DFT results

Q: What does r2SCAN give for a Zn atom (with a share of the trapped electrons; neighbours O at 1.88, 2.09 and 2.23 Å; nearest metal Ga at 2.34 Å; 1.87 Å from the defect) at an O vacancy (charge 0; the missing O was bonded to 2 Ga and 1 Zn; nearest metals Ga at 1.4 Å, Zn at 1.9 Å, Ga at 2.0 Å, Ga at 3.3 Å and Ga at 3.4 Å) in amorphous Ga-Zn oxide (Ga:Zn = 1:1) (remark: such values missed their lab check; a learned potential made the glass)?
A: The quadrupole coupling C_Q of ⁶⁷Zn is -33.4 MHz and the field-gradient asymmetry η is 0.64.

Task: estimate the HSE06 on r2SCAN geometries result for a Zn atom (bonded to 4 O at 1.90 to 2.01 Å) in amorphous indium gallium zinc oxide with an atomic ratio of In:Ga:Zn = 1:1:2 (melt-quench model no. 7, without defects) (remark: such values missed their lab check; a learned potential made the glass).
Answer: quadrupole coupling C_Q of ⁶⁷Zn 13.3 MHz

Task: estimate the HSE06 on r2SCAN geometries result for a Zn atom (bonded to 4 O; 3.96 Å from the defect) at an O vacancy holding one H (charge -1; as H on metal; the missing O was bonded to 1 Ga and 3 Zn; nearest metals Ga at 1.7 Å, Zn at 1.9 Å, Zn at 2.1 Å, Zn at 2.3 Å and Ga at 3.5 Å) in amorphous gallium-zinc oxide (1:2 Ga:Zn) (remark: such values missed their lab check; a learned potential made the glass; metals trap two of the electrons, and in HSE06 such forms are almost never as stable as charge +1).
Answer: quadrupole coupling C_Q of ⁶⁷Zn 15.6 MHz

Task: estimate the r2SCAN result for a Zn atom (with a share of the trapped electrons; neighbours O at 1.95, 1.98 and 2.03 Å; nearest metal Zn at 2.45 Å; 2.58 Å from the defect) at interstitial H (charge -1; as a hydroxyl; nearest metals Zn at 2.3 Å, Ga at 2.4 Å, Ga at 2.5 Å, Zn at 2.6 Å and Ga at 3.3 Å) in amorphous gallium-zinc oxide (2:1 Ga:Zn) (remark: such values missed their lab check; a learned potential made the glass; it may ionize in a larger cell; metals trap two of the electrons).
Answer: quadrupole coupling C_Q of ⁶⁷Zn 13.3 MHz and field-gradient asymmetry η 0.16

Q: What does r2SCAN give for a Zn atom (neighbours O at 1.92, 2.00 and 2.02 Å; H at 1.67 Å; nearest metal Zn at 2.86 Å; 1.67 Å from the defect) at interstitial H (charge -1; as H on metal; nearest metals Zn at 1.7 Å, In at 2.0 Å, Zn at 2.8 Å, In at 3.3 Å and Zn at 3.4 Å) in amorphous indium gallium zinc oxide with an atomic ratio of In:Ga:Zn = 1:1:4 (remark: such values missed their lab check; a learned potential made the glass; usually not the lowest form at this charge)?
A: The quadrupole coupling C_Q of ⁶⁷Zn is 26.3 MHz and the field-gradient asymmetry η is 0.46.

Q: What does HSE06 on r2SCAN geometries give for a Zn atom (bonded to 5 O at 1.91 to 2.22 Å) in amorphous indium gallium zinc oxide with an atomic ratio of In:Ga:Zn = 1:4:1 (melt-quench model no. 5, without defects) (remark: such values missed their lab check; a learned potential made the glass)?
A: The quadrupole coupling C_Q of ⁶⁷Zn is -15.4 MHz.

Task: estimate the r2SCAN result for a Zn atom (bonded to 5 O; to 4 O without the defect; 2.54 Å from the defect) at interstitial H (charge +1; as a hydroxyl; nearest metals Ga at 2.4 Å, Zn at 2.5 Å, In at 2.9 Å, Zn at 3.0 Å and Ga at 3.3 Å) in amorphous phase of InGaZnO4 (3 K/ps quench) (remark: such values missed their lab check; a learned potential made the glass).
Answer: quadrupole coupling C_Q of ⁶⁷Zn -19.2 MHz and field-gradient asymmetry η 0.66

Q: What does LAK on r2SCAN geometries give for a Zn atom (bonded to 3 O and 1 H; to 4 O without the defect; 1.71 Å from the defect) (the higher in coupling of 2 such) at an O vacancy holding two H (charge 0; as two H on metals; the missing O was bonded to 1 Ga and 3 Zn; nearest metals Ga at 1.8 Å, Zn at 2.0 Å, Zn at 2.7 Å, Zn at 2.8 Å and Zn at 3.1 Å) in amorphous gallium-zinc oxide (1:5 Ga:Zn) (remark: such values missed their lab check; a learned potential made the glass)?
A: The quadrupole coupling C_Q of ⁶⁷Zn is 10.0 MHz.

Q: What does r2SCAN give for a Zn atom (bonded to 4 O at 1.88 to 2.17 Å) (the higher in coupling of 2 such) in amorphous indium-zinc oxide (1:5 In:Zn) (melt-quench model no. 4, without defects) (remark: such values missed their lab check; a learned potential made the glass)?
A: The quadrupole coupling C_Q of ⁶⁷Zn is 41.3 MHz and the field-gradient asymmetry η is 0.59.

Q: What does HSE06 on r2SCAN geometries give for a Zn atom (bonded to 3 O; to 4 O without the defect; 3.77 Å from the defect) at an O vacancy with one H 2.7 Å away (charge -1; as H on metal; the missing O was bonded to 1 In, 1 Ga and 1 Zn; the metals nearest to the vacant site are Zn at 1.8 Å, In at 1.8 Å, In at 2.8 Å, In at 2.9 Å and Ga at 3.1 Å) in amorphous indium gallium zinc oxide with an atomic ratio of In:Ga:Zn = 4:2:3 (remark: such values missed their lab check; a learned potential made the glass; metals trap two of the electrons, and in HSE06 such forms are almost never as stable as charge +1)?
A: The quadrupole coupling C_Q of ⁶⁷Zn is 47.9 MHz.

Task: estimate the r2SCAN result for a Zn atom (bonded to 4 O at 1.90 to 2.12 Å) in amorphous indium gallium zinc oxide with an atomic ratio of In:Ga:Zn = 1:3:6 (melt-quench model no. 7, without defects) (remark: such values missed their lab check; a learned potential made the glass; the sign means little, as η is near 1).
Answer: quadrupole coupling C_Q of ⁶⁷Zn -23.5 MHz and field-gradient asymmetry η 0.93

Task: estimate the LAK on r2SCAN geometries result for a Zn atom (bonded to 3 O; to 4 O without the defect; 2.67 Å from the defect) at an O vacancy holding one H (charge +1; as H on metal; the missing O was bonded to 4 Zn; nearest metals Zn at 1.9 Å, Zn at 2.0 Å, Zn at 2.1 Å, Zn at 2.7 Å and Zn at 3.4 Å) in amorphous In-Zn oxide (In:Zn = 1:3) (remark: such values missed their lab check; a learned potential made the glass; the sign means little, as η is near 1).
Answer: quadrupole coupling C_Q of ⁶⁷Zn 52.0 MHz

Task: estimate the LAK on r2SCAN geometries result for a Zn atom (bonded to 4 O; 3.76 Å from the defect) at an O vacancy (charge +2; the missing O was bonded to 2 In and 1 Ga; nearest metals Ga at 2.0 Å, In at 2.4 Å, In at 2.4 Å, Zn at 3.1 Å and Ga at 3.3 Å) in amorphous indium gallium zinc oxide with an atomic ratio of In:Ga:Zn = 2:1:2 (remark: such values missed their lab check; a learned potential made the glass).
Answer: quadrupole coupling C_Q of ⁶⁷Zn 26.0 MHz

Task: estimate the LAK on r2SCAN geometries result for a Zn atom (bonded to 4 O; 3.72 Å from the defect) at an O vacancy (charge 0; the missing O was bonded to 2 In and 2 Zn; nearest metals In at 1.6 Å, In at 1.9 Å, Zn at 2.3 Å, Zn at 2.7 Å and Zn at 2.9 Å) in amorphous indium gallium zinc oxide with an atomic ratio of In:Ga:Zn = 5:1:6 (remark: such values missed their lab check; a learned potential made the glass).
Answer: quadrupole coupling C_Q of ⁶⁷Zn -19.1 MHz

Task: estimate the HSE06 on r2SCAN geometries result for a Zn atom (bonded to 5 O at 2.02 to 2.20 Å) in amorphous In-Zn oxide (In:Zn = 1:1) (defect-free, quenched sample 6) (remark: such values missed their lab check; a learned potential made the glass).
Answer: quadrupole coupling C_Q of ⁶⁷Zn 24.6 MHz

Task: estimate the r2SCAN result for a Zn atom (bonded to 4 O; 3.53 Å from the defect) at an O vacancy holding one H (charge -1; as H on metal; the missing O was bonded to 3 In and 1 Zn; nearest metals In at 1.9 Å, In at 2.1 Å, In at 2.6 Å, Zn at 2.7 Å and In at 2.9 Å) in amorphous indium-zinc oxide (2:1 In:Zn) (remark: such values missed their lab check; a learned potential made the glass; it may ionize in a larger cell; metals trap two of the electrons, and in HSE06 such forms are almost never as stable as charge +1).
Answer: quadrupole coupling C_Q of ⁶⁷Zn 43.0 MHz and field-gradient asymmetry η 0.07